| Compound | Space group | Case | Method | Result |
|---|---|---|---|---|
| CsRbNa2Cd2O4 | C2 | -2.4% (001) biaxial strain | SCAN | calculated smallest direct gap 1.768 eV |
| Sr4In3AuN4 | I4mm | +1.5% biaxial strain in the (001) plane | DFT-HSE06 | density of states within about 0.4 eV of the Fermi level 0.205 states/eV per atom |
| TiRh6Au2 | Immm | - | SOGGA | formation energy -0.19 eV/atom |
| Ba2BiNbO6 | C2/m | - | DFT-PBEsol | elastic Debye temperature 330.5 K |